First-principles data

Ni₄LiO₅ (C2/m) was studied in r2SCAN, where its total magnetic moment per atom equals 0.00 μ_B/atom.